compound	symmetry	system	method	minimum F–Al interatomic distance in charge state +1 [angstrom]	minimum F–Al interatomic distance in charge state -1 [angstrom]
Al1 As8 Ga7	F-43m	F<sub>i</sub>, atomically ordered alloy	DFT-HSE06	1.76	1.81